DFT results

r²SCAN+rVV10 gives Cd2Zn3S4Se (space group R3m) (at 0.5 GPa) a directional harmonic mean hole mass ⟨1/m_h*⟩⁻¹ of 0.364 mₑ.
GGA-PBEsol gives a 2D sheet of PbBrI a directional harmonic mean hole mass ⟨1/m_h*⟩⁻¹ of 1.396 mₑ and an average in-plane Young's modulus Y_2D of 14.12 N/m.
GLLB-SC gives hexagonal LiNbO2 (space group #194) a directional harmonic mean hole mass ⟨1/m_h*⟩⁻¹ of 0.708 mₑ.
GGA-PBE predicts that hexagonal GeSiO4 (space group #187) (keeping the HfSiO4 lattice) (remark: doubtful) has a directional harmonic mean hole mass ⟨1/m_h*⟩⁻¹ of 1.930 mₑ.
GGA-PBEsol predicts that Sr3Ti2SnO9 (space group P4/mmm) (-1.2% uniaxial strain along [100]) (remark: doubtful) has a directional harmonic mean hole mass ⟨1/m_h*⟩⁻¹ of 1.151 mₑ.
GGA-PBEsol predicts that trigonal In2GaAlN4 (space group #156) has a directional harmonic mean hole mass ⟨1/m_h*⟩⁻¹ of 0.263 mₑ.
In experiments on unstrained SiC (6H, P63mc), the hole mass is 1 m_e. GGA-PBEsol gives 21R-SiC (uniaxial strain ε = +3% along [0001]) a directional harmonic mean hole mass ⟨1/m_h*⟩⁻¹ of 0.689 mₑ, a strain energy of 14.86 meV per atom and a uniaxial stress (tension positive) of 15.14 GPa.
GGA-PBEsol gives Si2As2O (space group Cmc21) a directional harmonic mean hole mass ⟨1/m_h*⟩⁻¹ of 0.602 mₑ.
optB88-vdW gives trigonal Hf2S3Se (space group #156) (at 2 GPa) a directional harmonic mean hole mass ⟨1/m_h*⟩⁻¹ of 0.330 mₑ.
GGA-PBE predicts that Pb2F3Cl (space group R3m) (remark: doubtful) has a directional harmonic mean hole mass ⟨1/m_h*⟩⁻¹ of 4.000 mₑ.
PBE+D3 predicts that HgZn5S4Se2 (space group Cm) (+1.5% biaxial strain in the (001) plane) has a directional harmonic mean hole mass ⟨1/m_h*⟩⁻¹ of 0.387 mₑ.
r²SCAN gives rhombohedral LiScF4 (space group #166) (remark: doubtful) a directional harmonic mean hole mass ⟨1/m_h*⟩⁻¹ of 2.593 mₑ.
GGA-PBEsol predicts that Ga3AlAsP2Sb (space group Aem2) has a directional harmonic mean hole mass ⟨1/m_h*⟩⁻¹ of 0.289 mₑ and a relative energy E_rel (reference: Pmm2 ordering) of -13.25 meV per atom.
GGA-PBE gives monoclinic SrMn2O4 (space group #15) (uniaxial strain ε = +1.5% along [100]) (remark: doubtful) a directional harmonic mean hole mass ⟨1/m_h*⟩⁻¹ of 2.350 mₑ.
GGA-PBE gives monoclinic LuGaO3 (space group #12) a directional harmonic mean hole mass ⟨1/m_h*⟩⁻¹ of 1.220 mₑ.
AM05 gives tetragonal CsPbI3 (space group #140) (ε = +3.6% along [100], all other strain components zero) a directional harmonic mean hole mass ⟨1/m_h*⟩⁻¹ of 0.227 mₑ, a strain energy of 3.741 meV per atom and a uniaxial stress (tension positive) of 0.656 GPa.